a fit to the RPA's screening (on r2SCAN's bands) run on ordered Ga1.75Al0.25O3 [P-1] finished: range-separation parameter μ = 1.45 Å⁻¹